Simulation summary

Cr2Fe5 (I4/mmm, tetragonal) by r2SCAN -> Cr 3d contribution to N(EF) in states per eV per Cr atom 0.45, Fe 3d contribution to N(EF) in states per eV per Fe atom 0.48
Ca2MgPd4Ge3 (P-4m2, tetragonal) by r2SCAN -> Ca 3d contribution to N(EF) in states per eV per Ca atom 0.42, Pd 4d contribution to N(EF) in states per eV per Pd atom 0.30, Ge 4s contribution to N(EF) in states per eV per Ge atom 0.047, Ge 4p contribution to N(EF) in states per eV per Ge atom 0.70
Ca4PdAu3 (Pmm2) by r2SCAN -> Ca 3d contribution to N(EF) in states per eV per Ca atom 0.35, Pd 4d contribution to N(EF) in states per eV per Pd atom 0.090, Au 5d contribution to N(EF) in states per eV per Au atom 0.033
BaRh2Si (Pmmn) by r2SCAN -> Ba 5d contribution to N(EF) in states per eV per Ba atom 0.26, Rh 4d contribution to N(EF) in states per eV per Rh atom 0.29, Si 3p contribution to N(EF) in states per eV per Si atom 0.29
La6Si2Sb (Immm, orthorhombic) by r2SCAN -> La 5d contribution to N(EF) in states per eV per La atom 0.87, La 4f contribution to N(EF) in states per eV per La atom 0.082, Si 3p contribution to N(EF) in states per eV per Si atom 0.14, Sb 5s contribution to N(EF) in states per eV per Sb atom 0.008, Sb 5p contribution to N(EF) in states per eV per Sb atom 0.081
TaW (Fd-3m, cubic) by r2SCAN -> Ta 5d contribution to N(EF) in states per eV per Ta atom 0.76, W 5d contribution to N(EF) in states per eV per W atom 0.47
K2CoBr6 (R-3m) by r²SCAN+U+rVV10 -> Co 3d contribution to N(EF) in states per eV per Co atom 0.16, Br 4p contribution to N(EF) in states per eV per Br atom 0.68
fluorite-type PtIn2 by r2SCAN -> Pt 5d contribution to N(EF) in states per eV per Pt atom 0.21, In 5s contribution to N(EF) in states per eV per In atom 0.065, In 5p contribution to N(EF) in states per eV per In atom 0.34
MnFe2 (Immm) by r2SCAN -> Mn 3d contribution to N(EF) in states per eV per Mn atom 0.51, Fe 3d contribution to N(EF) in states per eV per Fe atom 0.58
SrLaMg2 (Fm-3m, cubic) by r2SCAN -> Sr 4d contribution to N(EF) in states per eV per Sr atom 0.75, La 5d contribution to N(EF) in states per eV per La atom 1.64, La 4f contribution to N(EF) in states per eV per La atom 0.15
Mg8RhAu2 (C2/m, monoclinic) by r2SCAN -> Rh 4d contribution to N(EF) in states per eV per Rh atom 0.42, Au 5d contribution to N(EF) in states per eV per Au atom 0.035
In (I41/acd, tetragonal) by r2SCAN -> In 5s contribution to N(EF) in states per eV per In atom 0.094, In 5p contribution to N(EF) in states per eV per In atom 0.34
Ta2AuC (P63/mmc, hexagonal) by r2SCAN -> Ta 5d contribution to N(EF) in states per eV per Ta atom 0.70, Au 5d contribution to N(EF) in states per eV per Au atom 0.16, C 2p contribution to N(EF) in states per eV per C atom 0.085
AgSe (Cmcm, orthorhombic) by r²SCAN+rVV10 -> Ag 4d contribution to N(EF) in states per eV per Ag atom 0.15, Se 4p contribution to N(EF) in states per eV per Se atom 0.48
Sn4Sb2TeSe (Fmm2) by r²SCAN+rVV10 -> Sn 5s contribution to N(EF) in states per eV per Sn atom 0.16, Sn 5p contribution to N(EF) in states per eV per Sn atom 0.27, Sb 5s contribution to N(EF) in states per eV per Sb atom 0.044, Sb 5p contribution to N(EF) in states per eV per Sb atom 0.57, Te 5s contribution to N(EF) in states per eV per Te atom 0.029, Te 5p contribution to N(EF) in states per eV per Te atom 0.27
Tc2Al (I4/mmm, tetragonal) by r2SCAN -> Tc 4d contribution to N(EF) in states per eV per Tc atom 0.72, Al 3p contribution to N(EF) in states per eV per Al atom 0.12